Calculated properties

## MoGeSi (I4mm), (110) surface, 4.6 Å film
rev-vdW-DF2 results
remark: doubtful: it includes the strain energy of another functional's geometry
surface energy per unit area: 2.06 J/m^2

## O₅Ta₂ (Cmmm), (010) face, 19.7 Å film
optB88-vdW results
remark: doubtful: it includes the strain energy of another functional's geometry
surface energy per unit area: 0.95 J/m^2

## rock-salt SeSn, (110) face, 10.5 Å film
rev-vdW-DF2 results
surface energy per unit area: 0.55 J/m^2

## rock-salt CTa, (001) face, 6.7 Å film
revPBE results
remark: doubtful: it includes the strain energy of another functional's geometry
surface energy per unit area: 1.49 J/m^2
expt.: CTa (phase not stated): mean surface energy 1.29 J/m² (1373 K)

## ordered Hf₀.₅Zr₀.₅O₂ (Pmmn), (100) face, 3.6 Å film
PBEsol results
surface energy per unit area: 0.99 J/m^2

## SiTi (Cmmm), (100) face, 3.6 Å film
PBE results
surface energy per unit area: 1.66 J/m^2

## LaRhSi3 (I4mm), (100) surface, 12.7 Å film
PBE results
remark: doubtful: it includes the strain energy of another functional's geometry
surface energy per unit area: 1.11 J/m^2

## InLi₂O₄Sc (I4̄m2), (100) face, 4.2 Å film
PBE results
remark: doubtful: it includes the strain energy of another functional's geometry
surface energy per unit area: 0.66 J/m^2